## LaY3Mg6 (P2_1/m)
r²SCAN results
cell volume per atom: 27.4 Å3/atom

## Mg3Pt4Al (P4/mmm)
r²SCAN results
enthalpy of formation: -0.97 eV atom⁻¹

## Ca2Pd3GeSi4 (P-4m2)
r²SCAN results
V_zz(Ca): 1.80 ×10²¹ V/m²
asymmetry parameter η of the Ca EFG tensor: 0.41
Ca quadrupolar coupling constant C_Q (absolute value): 1.77 MHz
highest Ca NQR frequency: 0.374 MHz
V_zz(Ge): -8.55 ×10²¹ V/m²
asymmetry parameter η of the Ge EFG tensor: 0.00

## VCr2Mn (I4/mmm)
r²SCAN results
CIELAB lightness: 80
redness (a*): -2
CIELAB b* (+ yellow, − blue): 4
CIE 1976 a,b chroma: 4

## Rb3Nd2TbTe6 (C2/m)
r²SCAN+rVV10 results
E(VB) − E(VB−1): 0.00 eV

## BiMnS2Br (C2/m)
r²SCAN results
b-axis electron effective mass: 0.23 m₀
electron mass 4° off the ab-plane normal: 0.74 m₀
effective mass of electrons at an angle of 4° to the crystallographic a axis: 3.0 m₀

## Pb7Cl2F12 (P-6)
r²SCAN results
Bader volume averaged over Pb sites: 20.3 Å³
Bader volume averaged over Cl sites: 27.8 Å³
Bader volume averaged over F sites: 13.7 Å³

## KAg2UCl8 (P-1)
HSE06 results
calculated smallest valence-to-conduction band separation at the same k-point: 1.60 eV

## Y2MgCu9 (R-3m)
r²SCAN results
real part of the dielectric function at 633 nm: -10
imaginary part of the dielectric constant at a wavelength of 633 nm: 16

## C12H12Cl2CuN4O10 (P-1)
r²SCAN+rVV10 results
local magnetic moment on Cu: 0.68 μ_B

## HfZrTiAl (I-4m2)
r²SCAN results
V_zz(Hf): -1.54 ×10²¹ V/m²
asymmetry parameter η of the Hf EFG tensor: 0.33
Hf quadrupolar coupling constant C_Q (absolute value): 125 MHz
highest Hf NQR frequency: 26.6 MHz
V_zz(Zr): -3.80 ×10²¹ V/m²
asymmetry parameter η of the Zr EFG tensor: 0.00

## Li3GdI2Br4 (C2)
r²SCAN+rVV10 results
abs(m_spin) on Gd (SOC): 6.95 μ_B
total spin moment (SOC included): 6.98 μB per formula unit

## RbZn2NpCl8 (R-3)
r²SCAN+U results
abs(m_spin) on Np (SOC): 3.59 μ_B
total spin moment (SOC included): 3.88 μB per formula unit

## Y3Pt2Ga4 (C2/m)
r²SCAN results
4d orbital population per Y atom (occupied states): 2.0
mean energy of the filled yttrium 4d states measured from the Fermi level: -2.71 eV
5d orbital population per Pt atom (occupied states): 9.0
mean energy of the filled platinum 5d states measured from the Fermi level: -3.48 eV
4s orbital population per Ga atom (occupied states): 1.1
mean energy of the filled gallium 4s states measured from the Fermi level: -6.72 eV

## Sr2RhGa6 (P-3m1)
r²SCAN results
intensity reflection coefficient at 450 nm: 54 %
intensity reflection coefficient at 550 nm: 63 %
intensity reflection coefficient at 633 nm: 68 %
intensity reflection coefficient at 650 nm: 68 %

## LiFe(HPO3)2 (I-42d)
r²SCAN+U results
average electron effective mass: 47.00 m₀

## Ca2NiSi2 (C2/m)
r²SCAN results
cell volume per atom: 20.8 Å3/atom

## BiCuS (Pnma)
r²SCAN results
Fermi-level density of states g(E_F) in the presence of SOC: 0.08 per eV per atom

## BaCeCuSe3 (Cmcm)
r²SCAN+rVV10 results
5p orbital population per Ba atom (occupied states): 6.0
DOS-weighted average of E − E_VBM over occupied Ba 5p states: -13.86 eV
5d orbital population per Ce atom (occupied states): 1.9
4f orbital population per Ce atom (occupied states): 1.3
DOS-weighted average of E − E_VBM over occupied Ce 4f states: -0.24 eV
3d orbital population per Cu atom (occupied states): 9.8

## KAg2CuTe2 (C2/m)
r²SCAN+rVV10 results
5s orbital population per Te atom (occupied states): 1.8
DOS-weighted average of E − E_VBM over occupied Te 5s states: -11.61 eV
5p orbital population per Te atom (occupied states): 4.9
DOS-weighted average of E − E_VBM over occupied Te 5p states: -2.95 eV

## C10H6N2S3 (P2_1)
r²SCAN with spin–orbit coupling results
valence-band spin splitting: 0.00 meV
energy separation of the spin-split conduction bands: 2 meV

## Ti2Pd9Sb (P4/mmm)
r²SCAN results
Sb quadrupolar coupling constant C_Q (absolute value): 42.9 MHz
highest Sb NQR frequency: 12.9 MHz

## Tl4Si5O12 (C2/c)
r²SCAN results
nearest-neighbour bond length d(Si–O): 1.60 angstrom
nearest-neighbour bond length d(Tl–O): 2.47 angstrom

## Dy2CdGe4O12 (P-1)
r²SCAN results
enthalpy of formation: -2.36 eV atom⁻¹